Simulation summary

r²SCAN+rVV10 run on KRaTaS4 (P21/m) finished: distance between the nearest tantalum and sulfur atoms = 2.26 angstrom, distance between the nearest potassium and sulfur atoms = 3.23 angstrom, distance between the nearest radium and sulfur atoms = 3.23 angstrom
r²SCAN+rVV10 shifted to the HSE06 gap run on C₁₄H₁₃N₅OZn (P-1) finished: direct absorption edge (α = 1 μm⁻¹) = 3.41 eV, theoretical onset energy in excess of the band gap Eg = 0.01 eV, direct absorption edge (α = 10 μm⁻¹) = 3.67 eV, α_dir(589 nm) = 0.00 per μm, maximum theoretical PV efficiency for a 0.5-micrometer-thick absorber (direct absorption only) = 1.6 %